crystal & space group & system & functional & result \\
\hline
LiTl3O2 & C2/m & - & r2SCAN meta-GGA & heat of formation -0.88 eV per atom \\
TaIr$_{3}$Al$_{2}$ & P4/mmm & (001) slab & RPBE & DFT-RPBE adsorption energy E$_{ad}$ of molecularly adsorbed H$_{2}$O -0.47 eV \\
Bi$_{6}$TeO$_{12}$ & R-3 & - & r²SCAN+rVV10 & net spin moment 0.00 μB/atom \\
Mn4FeGa & Cm & - & r2SCAN meta-GGA & modulus of rigidity 48 GPa; Young's modulus E 122 GPa \\